Computed values

Q: What does r²SCAN+SOC give for a (11-20) slab of BaLa2Pt [R-3m] (slab thickness = 6.3 Å)?
A: The D(E) averaged from about 0.2 eV below to about 0.2 eV above EF is 1.796 states/eV per atom.

Task: estimate the r²SCAN result for Hg4SSe6TeZn4 [Pm].
Answer: average distance from S to its 4 nearest neighbors 2.513 Å and average distance from Te to its 4 nearest neighbors 2.723 Å

Task: estimate the HSE result for V_Si^{×} in E-phase NiSiTi (24-atom host supercell, chemical potentials taken from the elemental phases) (remark: doubtful: it includes the strain energy of another functional's geometry).
Answer: ΔEf 4.08 eV

Q: What does r²SCAN give for Ga6HfIr2Zr3 [R3m]?
A: The E_f is -0.69 eV per atom.

Q: What does r²SCAN+SOC give for the (010) surface of Ru3Pt2Ag [Cm] (8.1 Å film)?
A: The WF is 4.62 eV.

Q: What does r²SCAN give for a (101) slab of Ba4Ga [I4/m] (slab thickness = 11.6 Å)?
A: The D(E) averaged from about 0.2 eV below to about 0.2 eV above EF is 1.131 states/eV per atom.

Q: What does r²SCAN give for Sc_Y in Pd5SnY [P4/mmm] (doped with 25% scandium)?
A: The unit-cell parameter a is 4.090 Å, the c-axis length is 7.436 Å, the ⟨dNN⟩ (dopant site, 12-fold coordination) is 2.842 Å and the atomic volume change ΔΩ/Ω0 is -1.161 %.

Task: estimate the vdW-DF3-opt1 result for a (10-10) slab of MgPd3Sc2 [P-3m1] (slab thickness = 11.9 Å).
Answer: D(E) averaged from about 0.2 eV below to about 0.2 eV above EF 0.619 states/eV per atom

Q: What does r²SCAN give for LiNiScSi [F-43m]?
A: The unit-cell parameter a is 5.938 Å.

Q: What does HSE give for Ga12Al9Ge2P19 [P1] (middle pair) (remark: doubtful: it includes the strain energy of another functional's geometry)?
A: The pair binding energy (negative = bound) is 0.118 eV.

Q: What does r²SCAN give for Al4NbTi [Pm]?
A: The average volume per atom is 15.8 Å3/atom.

Q: What does HSE give for a (001) slab of InZn5Zr6 [Immm] (slab thickness = 13.1 Å)?
A: The theoretical bandgap is 0.00 eV.

Q: What does r²SCAN give for Nb2Pt3 [Fmmm]?
A: The D(E) averaged from about 0.4 eV below to about 0.4 eV above EF is 0.580 states/eV per atom.

Task: estimate the GGA-PBEsol result for a thin film exposing the (001) face of AuCu2Pd2 (~9 Å slab cut parallel to {110} of the tetragonal parent structure, with Zn occupying the outermost Pd sites).
Answer: theoretical bandgap 0.00 eV

Task: estimate the DFT-LDA result for a (11-20) slab of KO2Sc [P6_3/mmc] (slab thickness = 8.0 Å) (remark: doubtful: it includes the strain energy of another functional's geometry).
Answer: γ_surf 1.24 J m⁻²

Task: estimate the MACE-MPA-0 (machine-learned potential) result for Pb_In (site 1 of 2) in AuIn3Mg12 [P4/mmm] (on 1 of 6 sublattice sites).
Answer: substitution energy E_sub 0.11 eV